DFT results

Q: What does HSE06 give for the (001) surface of Ca3Ga4Si2 (C2/m) (16.5 Å film) (remark: doubtful: it includes the strain energy of another functional's geometry)?
A: The specific surface energy is 0.7 J/m².

Q: What does PET-MAD-S 1.6 (machine-learned potential) give for La2Mo2C3 (C2/m)?
A: The cell volume per atom is 17 Å3/atom.

Q: What does PBE0 give for a neutral Zn vacancy (site 5 of 6) in MgZn6O7 (R3m) (42-atom cell)?
A: The net μ_spin per cell is 2 μB and the maximum spin magnetic moment on a single atom is 0.620 μB.

Task: estimate the r2SCAN result for K2ICl (P4/mmm, no. 123).
Answer: cell volume per atom 39 Å3/atom

Task: estimate the r2SCAN-L result for BaLaSiGe (Cmc21, no. 36).
Answer: density of states N(E) averaged over approximately E_F ± 0.4 eV 0.680 states/eV per atom

Task: estimate the SOGGA result for a neutral palladium vacancy (next to 8 Au and 4 Bi) in Pd3Au4Bi (I4/mmm, no. 139) (32-atom supercell, elemental reference states) (remark: doubtful: it includes the strain energy of another functional's geometry).
Answer: E_form 0.6 eV

Task: estimate the PBEsol+DMFT result for La2IrRhP2O2 (P-4m2, no. 115).
Answer: largest screened d-shell local moment in the paramagnetic phase 0.153 μB and largest instantaneous d-electron local moment 1.198 μB

Task: estimate the HSE06 result for CoAl3(0001) surface (P63/mmc, no. 194) (thickness t = 11.2 Å) (remark: doubtful: it includes the strain energy of another functional's geometry).
Answer: specific surface energy 1.8 J/m²

Q: What does r2SCAN+SOC give for the (001) surface of ZrTa4C5 (I4/mmm) (11.2 Å film)?
A: The electron work function is 3.5 eV.
Experimentally, Ta0.8Zr0.2C (alloy) has a work function of 4.01 eV (polycrystal, 1800 K, effective work function for A = 120 A/cm2/K2, vacuum hot-pressed, thermionic emission).

Task: estimate the HSE06 result for MgRuO4(001) surface (P2/c, no. 13) (thickness t = 7.6 Å) (remark: doubtful).
Answer: calculated band-gap energy 1.0 eV

Q: What does HSE06 give for a film with its surfaces parallel to the (110) planes of GdCu2In (approximately 9 Å thick, with Ti on the outermost Gd sites)?
A: The calculated band-gap energy is 0.0 eV.

Task: estimate the PBE0 result for a titanium dopant on a gallium site (site 2 of 4) in CdGa4P4S (Cm, no. 8) (1 in every 12 substituted) (remark: doubtful).
Answer: calculated maximum gap around the Fermi energy 1.942 eV and calculated HOMO-LUMO gap 1.942 eV

Task: estimate the TPSS result for a neutral silicon-on-germanium antisite (site 8 of 8) in SnGe8Si3 (Pm, no. 6) (24 atoms/cell).
Answer: calculated HOMO-LUMO gap 0.108 eV

Q: What does r2SCAN give for Cd4SnS3Te2(11-20) surface (R3m, no. 160) (thickness t = 8.3 Å)?
A: The VBM depth below vacuum is 5.4 eV.

Task: estimate the r2SCAN result for RhAsTe(010) surface (P21/c, no. 14) (thickness t = 6.2 Å).
Answer: mean nearest-neighbour (NN) spacing 2.468 Å, film thickness (nucleus to nucleus) 4.785 Å and shortest interatomic distance 2.387 Å

Task: estimate the HSE06 result for HfTa2TiSi2 (Pmc21, no. 26).
Answer: density of states N(E) averaged over approximately E_F ± 0.4 eV 0.430 states/eV per atom, VRH shear modulus G 136.4 GPa, Young's modulus (Voigt–Reuss–Hill average) 329.5 GPa, highest Γ-point phonon frequency of the simulation cell 422.5 cm⁻¹, ν_H 0.208 and longitudinal wave velocity of the polycrystalline aggregate 5.832 km s⁻¹

Task: estimate the HSE06 result for InAl4As4Sb(11-20) surface (R3m, no. 160) (thickness t = 6.2 Å).
Answer: electron affinity (EA) 4.7 eV

Task: estimate the LDA result for TaPt2SSe5 (Cm, no. 8).
Answer: density of states N(E) averaged over approximately E_F ± 0.4 eV 0.447 states/eV per atom

Q: What does r2SCAN-L give for a nitrogen dopant on a carbon site (next to 3 Hf and 3 Ti) in HfWTi2C4 (R-3m, no. 166) (1 in every 16 substituted) (remark: doubtful: it includes the strain energy of another functional's geometry)?
A: The substitutional energy is -2.0 eV.

Q: What does PET-OMat-S (machine-learned potential) give for a barium dopant on a lanthanum site in Rb2AcLaSe4 (P2/m, no. 10) (1 in every 4 substituted)?
A: The substitutional energy is 1.4 eV.

Task: estimate the HISS result for a film with its surfaces parallel to the (010) planes of MoRuNi (approximately 8 Å thick, indexed in the ordered unit cell, with Ir on the outermost Ni sites).
Answer: density of states N(E) averaged over approximately E_F ± 0.2 eV 0.760 states/eV per atom

Task: estimate the HISS+SOC result for a (10-10) film of NaSrBi (about 7 Å thick (on the ordered crystal's own axes), with Ba for the outermost Sr).
Answer: VBM depth below vacuum 2.7 eV

Q: What does r2SCAN give for a manganese dopant on a copper site in Sr3Au4Cu2 (C2/m, no. 12) (1 in every 6 substituted)?
A: The lattice parameter along the a axis is 11.41 Å, the lattice parameter b is 4.548 Å, the unit-cell parameter c is 8.936 Å, the avg. dopant–NN distance (3 neighbors) is 2.581 Å and the change in cell volume per atom is 0.899 %.

Task: estimate the r2SCAN+rVV10 result for a neutral In vacancy (next to 3 As and 1 S) in In5As3S3 (Pm) (33-atom cell, from the pure elements).
Answer: E_form 3.8 eV